When SnO2 (P42/mnm) heavily doped with Se to 1.7×10²¹ cm⁻³ (3.12% substitution of O) (periodic array of neutral dopants, at the undoped r2SCAN lattice, site symmetry m) is calculated with r2SCAN (remark: not checked against measurements; another form is close in energy, and other methods may prefer it), the mean NN distance d_NN of Se is 2.410 Å, the shortest bond length around Se is 2.383 Å, the largest distance from Se to a nearest neighbor is 2.423 Å, the displacement Δr of Se relative to the host lattice site is 0.63 Å, the mean nearest-neighbour distance at the substitution site in the pristine host is 2.064 Å and the mean Δa/a_0 (free cell) is 0.949 %.